First-principles data

Task: estimate the DFT-PBE result for LaPt5 (space group #191).
Answer: E_f -0.76 eV/atom

Q: What does DFT-PBE give for Ta3W2Ni2Os (space group Pmma)?
A: The E_f is -0.22 eV/atom.

Task: estimate the DFT-r2SCAN result for LiNbVF6 (space group #102).
Answer: E_f -3.05 eV/atom

Q: What does DFT-r2SCAN give for Na3AuO (space group #221)?
A: The E_f is -0.94 eV/atom.

Q: What does DFT-r2SCAN give for ordered Cs0.5Rb0.5KO (space group #31)?
A: The E_f is -1.10 eV/atom.

Q: What does DFT-PBE give for beryllium silicon nitride (BeSiN2) (space group #115)?
A: The E_f is -1.19 eV/atom.

Q: What does DFT-r2SCAN give for LaRh2H4 (space group #88)?
A: The E_f is -0.42 eV/atom.

Q: What does DFT-r2SCAN give for LuAuSi (space group #186) (non-spin-polarized)?
A: The E_f is -0.82 eV/atom.

Q: What does r2SCAN0 give for BeThF6 (space group #225)?
A: The E_f is -3.98 eV/atom.

Q: What does DFT-r2SCAN give for TaFeRuAl (space group F-43m)?
A: The E_f is -0.53 eV/atom.

Task: estimate the r2SCAN+U result for HgVO3 (space group #62).
Answer: E_f -1.57 eV/atom

Q: What does HSEsol give for Cs2AgCl4 (space group #139)?
A: The E_f is -1.43 eV/atom.

Q: What does r2SCAN+rVV10 give for manganese(III) oxide (Mn2O3) (space group #45)?
A: The E_f is -2.06 eV/atom.
In the lab, Mn2O3 (cubic, Ia-3) shows a formation enthalpy of -958 kJ/mol (298 K).

Task: estimate the HSE06+D3 result for rhombohedral cesium lead fluoride.
Answer: E_f -2.59 eV/atom

Task: estimate the r2SCANh result for Ca6Sn5Si7O30 (space group #2).
Answer: E_f -2.82 eV/atom

Q: What does DFT-r2SCAN give for NaIn (space group Fd-3m)?
A: The E_f is -0.25 eV/atom.

Task: estimate the r2SCAN+U result for La2MgVO6 (space group #14).
Answer: E_f -3.36 eV/atom

Task: estimate the r2SCAN+U result for AlCrF6 (space group R-3).
Answer: E_f -3.46 eV/atom

Task: estimate the r2SCAN+rVV10 result for Hf5Sn2Te2Se10 (space group #6) (non-spin-polarized).
Answer: E_f -1.22 eV/atom

Task: estimate the DFT-r2SCAN result for HfTaN3 (space group #62).
Answer: E_f -1.50 eV/atom

Task: estimate the DFT-r2SCAN result for LiHfIrSn (space group #216).
Answer: E_f -0.43 eV/atom

Task: estimate the r2SCAN+U result for Rb3Co2O5 (space group #6).
Answer: E_f -1.38 eV/atom

Task: estimate the DFT-r2SCAN result for CrRe2O6 (space group #136).
Answer: E_f -1.85 eV/atom

Task: estimate the r2SCAN+rVV10 result for RbYSe2 (space group #166).
Answer: E_f -2.04 eV/atom